Calculated properties

VO (R-3m), -1% uniaxial strain along [0001]
functional: PBE
magnetization M: 0.00 μB/atom